Simulation summary

Compound  Case  Method  Remark  Result
diamond-cubic carbon  vacancy-assisted diffusion of substitutional germanium on carbon sites, q=-2  RPA+ on HSE06's orbitals  HSE06's own value at that k-point differs by 0.53 eV from that with the cell's usual sampling, so the defect's levels disperse or its state differs; this method missed its lab check  energy barrier for migration in three dimensions 8.44 eV
4H-carborundum  hafnium hopping between interstitial positions, q=0  r2SCAN  The lowest form's or the saddle's largest moves, in the smaller cell and then in HSE06, add up to over 0.8 Å, so HSE06's value is less sure  migration energy in the (0 0 1) plane 1.98 eV; three-dimensional diffusion barrier (upper limit) 2.44 eV